A (100)-oriented surface of CuYOSe (space group P4/nmm, No. 129) (t_film = 3.8 Å) was studied in mBEEF (remark: doubtful: it includes the strain energy of another functional's geometry), where its E_surf equals 0.56 J/m². Within DFT (LDA), a (110)-oriented surface of Pb₆S₅Te (space group P2/m, No. 10) (t_film = 7.3 Å) is found to have an E_surf of 0.47 J/m². A (110)-oriented surface of Pt₂MoSiGe₂ (space group Pmc2₁, No. 26) (t_film = 9.9 Å) was studied in DFT-HSE06 (remark: doubtful: it includes the strain energy of another functional's geometry), where its E_surf equals 1.89 J/m². A (100)-oriented surface of NbW₂Mo₈ intermetallic (space group C2/m, No. 12) (t_film = 11.2 Å) was studied in DFT-PBEsol, where its E_surf equals 3.82 J/m². A (100)-oriented surface of CrCuSr₂O₃S (space group P4/nmm, No. 129) (t_film = 3.9 Å) was studied in DFT-PBEsol, where its E_surf equals 0.92 J/m². A (110)-oriented surface of Ba₄SiCl₄ (space group C2/m, No. 12) (t_film = 13.2 Å) was studied in DFT-PBEsol, where its E_surf equals 0.46 J/m². A (010)-oriented surface of FrNa₂Bi intermetallic (space group Pmmn, No. 59) (t_film = 7.6 Å) was studied in DFT-PBEsol, where its E_surf equals 0.25 J/m². Within DFT-PBEsol, a (010)-oriented surface of Y₆RhZn₅ intermetallic (space group Cmmm, No. 65) (t_film = 22.2 Å) is found to have an E_surf of 1.23 J/m². The (010) surface of Ba3Ga2Ge2 (space group Immm) (12.4 Å film) was studied in WC (remark: doubtful: it includes the strain energy of another functional's geometry), where its E_surf equals 0.99 J/m². A (112̄0)-oriented surface of yttrium hafnium nitride YHf₂N₃ (space group P3̄m1, No. 164) (t_film = 6.5 Å) was studied in DFT-r2SCAN, where its E_surf equals 2.64 J/m². Within PET-OMAD-S (machine-learned potential), a (100)-oriented surface of gallium aluminum arsenide GaAl₂As₃ (space group Pmn2₁, No. 31) (t_film = 8.0 Å) is found to have an E_surf of 0.73 J/m². Within DFT-r2SCAN, a (010)-oriented surface of NbWMo₄ intermetallic (space group Cmm2, No. 35) (t_film = 6.7 Å) is found to have an E_surf of 3.09 J/m².